{"compound": "AlPt₄Mg₃", "space_group": "I4/mmm", "method": "r²SCAN+SOC", "calculated energy band gap [eV]": 0.0}
{"compound": "Ir₆TiHf₃", "space_group": "Amm2", "method": "DFT-LDA", "calculated energy band gap [eV]": 0.0}